Compound & Symmetry & System & Theory & Result \\
\hline
rhombohedral SrGa2Sb2O7 (10-14) & R32 & terminated by O over Ga, O and SbO & r2SCAN meta-GGA & outward relaxation of surface O atoms relative to the slab center -0.15 Å \\
orthorhombic Y2Mo3O12 & Pbcn & (011) surface, ending in O (out of 3 O) over O, MoO, O, O, O, 2 O (out of 3 O) and O & r2SCAN meta-GGA & outward relaxation of surface O atoms relative to the slab center -1.79 Å \\
beta-Cu2P2O7 & C2/m & (001) surface, ending in half a plane of Cu over 2 O & r2SCAN meta-GGA & outward relaxation of surface Cu atoms relative to the slab center -0.84 Å \\
orthorhombic MgHg2S3 (magnesium mercury sulfide) & Cmc21 & (100) face, terminated by HgS over MgS & r2SCAN+rVV10 & outward relaxation of surface S atoms relative to the slab center 0.11 Å; outward relaxation of surface Hg atoms relative to the slab center -0.44 Å \\